1. Lu0.75Tb0.25VO4 (I41/amd), statistically disordered mixed crystal: DFT-r2SCAN heat of mixing 1.1 meV/atom, enthalpic interaction parameter 0.035 eV per shared site, crystallographic density D_x 6.12 g cm⁻³, volume in excess of the Vegard's law prediction 0.0 %
2. ScV0.5As0.5O4 (I41/amd), statistically disordered mixed crystal: DFT-r2SCAN heat of mixing -0.3 meV/atom, enthalpic interaction parameter -0.008 eV per shared site, crystallographic density D_x 4.09 g cm⁻³, volume in excess of the Vegard's law prediction 0.0 %
3. Sc0.25Dy0.75AlO3 (Pnma), random alloy: DFT-r2SCAN heat of mixing 12.9 meV/atom, enthalpic interaction parameter 0.344 eV per shared site, crystallographic density D_x 6.95 g cm⁻³, volume in excess of the Vegard's law prediction 0.3 %
4. CaAl1.5Ga2.5O7 (C2/c), statistically disordered mixed crystal: DFT-r2SCAN heat of mixing 3.2 meV/atom, enthalpic interaction parameter 0.040 eV per shared site, crystallographic density D_x 3.87 g cm⁻³, volume in excess of the Vegard's law prediction 0.0 %